Si replacing C near the SiO₂/4H-SiC interfaces on both polar faces (model 3), site bound to 4 Si in 4H-SiC, 3.8 Å from interface 1, where its (0001) silicon face meets SiO₂ | TASK (remark: one site in one model; the same calculation in HSE06 missed its lab check) | transition level above valence band of 4H-SiC (+1/0) 0.03 eV